First-principles data

At the DFT (PBE) level, Na3Pb2 in C2/m, monoclinic shows a volume per atom of 32.0 Å3/atom. According to DFT-LDA, the (110) facet of ordered Sc0.5Al0.5N in P4/mmm, tetragonal (12.9 Å film) (remark: doubtful: it includes the strain energy of another functional's geometry) has a γ_surf of 1.32 J/m².